DFT results

## tetragonal lead silicide Pb3Si5 (space group I-42m)
HSE12 results
cell volume per atom: 26.5 Å3/atom

## tetragonal magnesium orthogermanate (space group I-42d)
DFT (r2SCAN) results
total (electronic + ionic) dielectric constant: 8.5

## rhombohedral tin disulfide (space group R-3m), +1.5% uniaxial strain along [1-100]
r²SCAN+D3(BJ) results
ΔE vs. the undeformed cell: 1.934 meV per atom
uniaxial stress (tension positive): 1.787 GPa

## orthorhombic intermetallic RuGa2 (space group Fddd), at 3 GPa
DFT (PBEsol) results
cell volume per atom: 13.7 Å3/atom

## tetragonal potassium gallium hydride K2GaH5 (space group P4/mmm)
LDA (VWN) results
directional harmonic mean hole mass ⟨1/m_h*⟩⁻¹: 0.650 m0

## monoclinic Sr2Pd2Mn2Si3Ge (space group C2)
hybrid DFT (HSE06) results
N(E) within ~0.4 eV of E_F: 0.340 states/eV per atom
DOS spin polarization near E_F: 14.12 %
highest spin moment of any atom: 4.201 Bohr magnetons

## tetragonal yttrium lutetium hydride YLuH4 (space group P4/mmm), 1 + 1 superlattice
WC results
cell volume per atom: 10.7 Å3/atom

## rhombohedral Cd4ZnS3Te2 (space group R3m)
TASK results
directional harmonic mean hole mass ⟨1/m_h*⟩⁻¹: 0.368 m0